Calculations on a free-standing (110) film of 8 cation layers cut from cubic (Fm-3m) ZrO2 (with 3 H2O taken up on each face per 36 Å² cell) with r2SCAN on r2SCAN+rVV10 geometries (remark: not checked against measurements; the film left that phase as it relaxed, and what it became depends on the search) yield an excess energy per surface area (mean of both faces, relative to the crystal and free H2O at 0 K) of -0.565 J/m² and an energy relative to the bulk monoclinic (P21/c) phase and free H2O at 0 K of 6.7 meV per cation.

With rev-vdW-DF2//r2SCAN+rVV10, we obtain for the reaction [C4H4N]* + Hf(NMe2)4 → NMe2* + [C4H4N]Hf(NMe2)3 (Hf(NMe2)4 = tetrakis(dimethylamido)hafnium) at a full inhibitor layer of pyrrole (bound by pyrrole + OH* → C4H4N* + H2O; 3.3 per nm²), less one molecule per cell, on amorphous HfO2 with 6.7 OH per nm² (1.19 nm² cell) (remark: not checked against measurements; from a constrained structure, not a true saddle; one patch of a glass that a learned potential made; the products lie above the transition state) a transition-state energy (relative to the separated reactants) of -0.29 eV.

With r2SCAN, we obtain for an In atom (neighbours O at 2.03, 2.08, 2.09, 2.17 and 2.36 Å; nearest metal Zn at 3.03 Å; 2.63 Å from the defect) at interstitial H (charge +1; as a hydroxyl; nearest metals Ga at 2.3 Å, Zn at 2.5 Å, In at 2.6 Å, Ga at 2.8 Å and Zn at 3.4 Å) in low-density amorphous structure of InGaZnO4 at 5.24 grams per cubic centimetre (remark: not checked against measurements; a learned potential made the glass; includes a lasting rearrangement of the glass; without the cell's charged background, about 0.2 eV higher per unit of positive charge; with the core hole its sign may differ) an initial-state In 1s binding-energy shift (relative to its element's mean in the defect-free film) of 0.01 eV and an initial-state In 1s binding-energy shift (relative to the same atom without the defect) of 0.34 eV.

Calculations on AsEt3 adsorbed on bare Cu(111) (coverage 0.67 per nm², intact) with r2SCAN+rVV10 yield a deformation energy of the surface of 0.05 eV, a deformation energy of the adsorbate of 0.10 eV, an interaction energy of the deformed adsorbate and surface of -1.94 eV and a nonlocal dispersion term of the adsorption energy of -0.65 eV.

Calculations on HNMe2 adsorbed on bare α-quartz SiO2(0001), closed by siloxane bridges (coverage 0.70 per nm², intact) with RPBE-D3//r2SCAN+rVV10 (remark: not checked against measurements) yield an adsorption energy (negative if bound) of -0.33 eV.

With HSE06 (partly with r2SCAN force constants) + T-matrix and Boltzmann transport, we obtain for Se replacing N (Se(N)) in wurtzite AlN (P63mc) (charge -1, no free-carrier scattering, 1e20 defects/cm³, averaged over directions) (remark: the same calculation in r2SCAN missed its lab check on dopants that give free carriers; the defect's scattering is probably a little low) a reduction of the lattice thermal conductivity at 300 K of 66 % and an added thermal resistivity at 300 K of 5.8 m K/kW.

Calculations on an O atom (bonded to 3 In; to 4 In without the defect; 3.44 Å from the defect) at interstitial H (charge -1; as a hydroxyl; nearest metals Zn at 2.5 Å, Ga at 2.6 Å, Zn at 2.6 Å, Zn at 2.6 Å and In at 2.7 Å) in non-crystalline In–Ga–Zn oxide with [In]:[Ga]:[Zn] = 3:1:2 with HSE06 on r2SCAN geometries (remark: such values missed their lab check; a learned potential made the glass; it may ionize in a larger cell; metals trap two of the electrons, and in HSE06 such forms are almost never as stable as charge +1; includes a lasting rearrangement of the glass; the sign means little, as η is near 1) yield a quadrupole coupling C_Q of ¹⁷O of 3.59 MHz.

Calculations on a B–In defect pair (B(Si)–In(Si)) in c-Si (charge -1, spin 1/2, about C3v symmetry, nucleus: B with 3 Si at 2.04 Å and 1 In at 2.46 Å, part of the defect and with the most spin) with DD-PBE0 on HSE06 geometries yield an isotropic ¹¹B hyperfine coupling a of 19.7 MHz, an axial ¹¹B hyperfine coupling b (A∥ = a + 2b) of 14.7 MHz, a quadrupole coupling eQVzz/h of ¹¹B of 1.37 MHz and a net spin on the atom (in its Voronoi cell) of 0.255 electrons.

Calculations on the reaction Sc(CH3NC(CH3)NCH2)* → Sc* + CH3NC(CH3)NCH2* on Al/Sc-terminated Al3Sc(111) with optB88-vdW//rev-vdW-DF2 (remark: this method puts whole depositions too far uphill) yield a reaction energy (each species adsorbed separately) of 0.84 eV.

With r2SCAN+rVV10, we obtain for NF3 adsorbed on bare NiSi(010), in the setting Pnma, whose b is the shortest axis (coverage 0.89 per nm², intact) (remark: not checked against measurements; the thin slab distorts; the surface is metastable, as it has a lower form; at best metastable, as a reacted form is lower in r2SCAN+rVV10) an adsorption energy (negative if bound) of -0.45 eV.

With transition-state theory on r2SCAN+rVV10, we obtain for the reaction MoCl5 → MoCl4* + Cl* at a full inhibitor layer of acetic acid (bound by AcOH → C2H3O* + O* + ½ H2; 3.9 per nm²) on bare Mo(110) (1.54 nm² cell, gas at 10 Pa) (remark: not checked against measurements; from a constrained structure, not a true saddle; with estimated vibrations) a log10 of the reverse rate constant in s⁻¹ (400 °C) of 7.4 and a log10 of the reaction probability per collision (400 °C) of 0.0.

With r2SCAN, we obtain for an O atom (bonded to 2 In and 1 Ga; 3.69 Å from the defect) at interstitial H (charge -1; as H on metal; nearest metals Ga at 1.6 Å, In at 2.5 Å, Zn at 3.3 Å, Zn at 3.3 Å and In at 3.3 Å) in non-crystalline In–Ga–Zn oxide with [In]:[Ga]:[Zn] = 2:2:1 (remark: such values missed their lab check; a learned potential made the glass; usually not the lowest form at this charge; the sign means little, as η is near 1) a quadrupole coupling C_Q of ¹⁷O of -4.43 MHz and a field-gradient asymmetry η of 0.98.